Computed values

monoclinic Ga3 Ge1 in C2/m by PBEsol → avg. NN distance at the Ga site (6 neighbors) 2.754 Å
monoclinic Mo1 O5 Zr1 in Pm by PBEsol → a-axis lattice constant 3.922 Å, b 3.763 Å, lattice parameter c 6.477 Å, crystallographic density Dx 4.683 g/cm^3, mean nearest-neighbour distance 1.880 Å, conventional unit cell angle β 97.59 deg
monoclinic S4 Sn1 Ti1 in Pc by PBE (remark: doubtful: it relaxed to a cell whose proportions differ from the given one's by over 8%) → theoretical Eg (direct) 0.731 eV
orthorhombic In1 Li1 O1 Te1 in Pmm2, biaxial ε∥ = +1.6%, (001) plane by PBEsol+D3 → density of states within about 0.2 eV of the Fermi energy 0.225 states/eV per atom, average vF 4.265 10⁵ m/s
rock salt SnTe by PET-MAD-S 1.6 (machine-learned potential) → bulk modulus 38 GPa; vs measured: bulk modulus 43.5 GPa (cubic, 300 K)
tetragonal O6 Pb1 Sr2 Ti1 in I4/m by PBEsol → min. optical phonon freq. at Γ (imag. as negative) -75.54 1/cm, average electronic part of the relative permittivity 5.818, zero-frequency electronic refractive index (directional average) 2.412
Si3Ge5 in P-43m by GFN1-xTB (tight binding) → min. optical phonon freq. at Γ (imag. as negative) 69.58 1/cm
tetragonal Ba2 O6 Sn1 Zr1 in P4/mmm by LDA → me* 0.40 m0
tetragonal ordered Sn₀.₂Si₀.₈C in I4̄m2, shear strain of +5.4% between the [100] and [001] directions by r2SCAN (remark: doubtful) → hole eff. mass (directional harmonic avg.) 0.671 m0
rock salt AlN by PBE → theoretical band gap Eg 4.36 eV; vs measured: AlN (adamantine, P63mc): band gap 6.2 eV (300 K)
orthorhombic As1 Ca3 Sb1 in Pmm2, +2% (001) biaxial strain, out-of-plane dimension fixed by PBE (remark: doubtful) → hole eff. mass (directional harmonic avg.) 0.729 m0
PTeAsSe2, sheet, +3% uniaxial strain in its plane, at right angles to a shortest lattice vector by MACE-MPA-0 (machine-learned potential) (remark: doubtful: it relaxed to a cell whose proportions differ from the given one's by over 8%) → strain energy -0.007 meV/atom, uniaxial stress (tension positive) -0.095 N/m